{"compound": "fluorite-type PtSn2", "space_group": "Fm-3m", "system": "+2% biaxial strain in the (111) plane", "method": "DFT (PBEsol)", "remark": "without LO-TO splitting", "top zone-centre optical mode [cm^-1]": 144}
{"compound": "Ta2WVS8", "space_group": "Pmm2", "method": "rVV10", "remark": "without LO-TO splitting", "top zone-centre optical mode [cm^-1]": 386}
{"compound": "tetragonal Nb2Co", "space_group": "#140", "method": "r2SCAN meta-GGA", "remark": "without LO-TO splitting", "top zone-centre optical mode [cm^-1]": 312}
{"compound": "Ba2SeS2", "space_group": "C2/m", "method": "DFT (PBEsol)", "remark": "without LO-TO splitting", "top zone-centre optical mode [cm^-1]": 250}
{"compound": "tetragonal VAs", "space_group": "#109", "method": "optPBE-vdW", "remark": "without LO-TO splitting", "top zone-centre optical mode [cm^-1]": 286}
{"compound": "hexagonal WC", "space_group": "P-6m2", "system": "-1.5% biaxial strain in the (11-20) plane", "method": "DFT (PBEsol)", "remark": "without LO-TO splitting", "top zone-centre optical mode [cm^-1]": 650}
{"compound": "orthorhombic Ni2CuAl3", "space_group": "#65", "method": "EAM (force field)", "remark": "without LO-TO splitting", "top zone-centre optical mode [cm^-1]": 312}
{"compound": "L21 Co2FeSi", "system": "(001) plane strained biaxially by +1.5%", "method": "r2SCAN meta-GGA", "remark": "without LO-TO splitting", "top zone-centre optical mode [cm^-1]": 325}
{"compound": "orthorhombic NiGe", "system": "-3% (001) biaxial strain, out-of-plane dimension fixed", "method": "DFT (PBEsol)", "remark": "without LO-TO splitting", "top zone-centre optical mode [cm^-1]": 313}
{"compound": "rhombohedral GaAl3BAs5", "space_group": "#160", "system": "(0001) plane strained biaxially by +0.75%", "method": "DFT (PBEsol)", "remark": "without LO-TO splitting", "top zone-centre optical mode [cm^-1]": 622}
{"compound": "MoPtAl2", "space_group": "P4/mmm", "system": "-2% biaxial strain in the (001) plane", "method": "r2SCAN meta-GGA", "remark": "without LO-TO splitting", "top zone-centre optical mode [cm^-1]": 360}
{"compound": "tetragonal SnSe2", "space_group": "#122", "system": "-4.5% [110] uniaxial strain, lateral dimensions fixed", "method": "r2SCAN meta-GGA", "remark": "without LO-TO splitting", "top zone-centre optical mode [cm^-1]": 247}
{"compound": "monoclinic Cu2NiSiO4", "space_group": "#10", "system": "+1.6% [001] uniaxial strain, lateral dimensions fixed", "method": "HSE06 hybrid DFT", "remark": "without LO-TO splitting", "top zone-centre optical mode [cm^-1]": 774}
{"compound": "orthorhombic ordered Sn0.5Ge0.5S2", "space_group": "#65", "method": "HSE06 hybrid DFT", "remark": "without LO-TO splitting", "top zone-centre optical mode [cm^-1]": 395}
{"compound": "ReMo3S4Se2Te2", "space_group": "P3m1", "method": "r²SCAN+D3(BJ)", "remark": "without LO-TO splitting", "top zone-centre optical mode [cm^-1]": 446}
{"compound": "trigonal RbCdYBr6", "space_group": "#149", "method": "r2SCAN meta-GGA", "remark": "without LO-TO splitting", "top zone-centre optical mode [cm^-1]": 201}
{"compound": "orthorhombic BaAg2SnS4", "space_group": "#23", "system": "-1.2% uniaxial strain parallel to [010]", "method": "r2SCAN meta-GGA", "remark": "without LO-TO splitting", "top zone-centre optical mode [cm^-1]": 350}
{"compound": "monoclinic Au2N2C2SO", "space_group": "#6", "system": "(001) plane strained biaxially by +2%", "method": "HSE06+D3", "remark": "without LO-TO splitting", "top zone-centre optical mode [cm^-1]": 2319}
{"compound": "Pt3Cu5", "space_group": "R-3m", "method": "DFT (PBEsol)", "remark": "without LO-TO splitting", "top zone-centre optical mode [cm^-1]": 257}
{"compound": "trigonal CsTiO6I", "space_group": "#149", "system": "(0001) plane strained biaxially by -3%", "method": "r²SCAN+D3(BJ)", "remark": "without LO-TO splitting", "top zone-centre optical mode [cm^-1]": 725}
{"compound": "chalcopyrite CuBSe2", "space_group": "#122", "system": "+3% uniaxial strain parallel to [110]", "method": "r2SCAN meta-GGA", "remark": "without LO-TO splitting", "top zone-centre optical mode [cm^-1]": 583}
{"compound": "monoclinic RbKS5", "space_group": "#8", "system": "under an applied pressure of 3 GPa", "method": "DFT (PBEsol)", "remark": "without LO-TO splitting", "top zone-centre optical mode [cm^-1]": 475}
{"compound": "Zn2BiSbO6", "space_group": "R-3", "method": "r2SCAN meta-GGA", "remark": "without LO-TO splitting", "top zone-centre optical mode [cm^-1]": 660}
{"compound": "rhombohedral Na3VS3Se", "space_group": "#160", "system": "with the lattice vectors of Ag3VS3Se", "method": "DFT (PBEsol)", "remark": "without LO-TO splitting", "top zone-centre optical mode [cm^-1]": 492}
{"compound": "orthorhombic TaMo2N3", "space_group": "#38", "method": "DFT (PBEsol)", "remark": "without LO-TO splitting", "top zone-centre optical mode [cm^-1]": 599}
{"compound": "tetragonal MgCuP", "space_group": "#129", "method": "PET-OMAD-S (machine-learned potential)", "remark": "without LO-TO splitting", "top zone-centre optical mode [cm^-1]": 374}
{"compound": "rhombohedral AlGaSnI6", "space_group": "#146", "system": "-0.5% uniaxial strain parallel to [1-100]", "method": "r²SCAN+D3(BJ)", "remark": "without LO-TO splitting", "top zone-centre optical mode [cm^-1]": 375}
{"compound": "hexagonal Sc2Te", "space_group": "#194", "method": "DFT (PBEsol)", "remark": "without LO-TO splitting", "top zone-centre optical mode [cm^-1]": 260}
{"compound": "trigonal KMgBiBr6", "space_group": "#149", "method": "DFT-LDA", "remark": "without LO-TO splitting", "top zone-centre optical mode [cm^-1]": 250}
{"compound": "tetragonal ordered Mg0.25Cd0.25Zn0.5S", "space_group": "#111", "system": "(001) plane strained biaxially by +2%", "method": "r2SCAN meta-GGA", "remark": "without LO-TO splitting", "top zone-centre optical mode [cm^-1]": 345}
{"compound": "hexagonal WAs2", "space_group": "#187", "method": "DFT-LDA", "remark": "without LO-TO splitting", "top zone-centre optical mode [cm^-1]": 328}
{"compound": "V2Mo3", "space_group": "R-3m", "method": "r2SCAN meta-GGA", "remark": "without LO-TO splitting", "top zone-centre optical mode [cm^-1]": 273}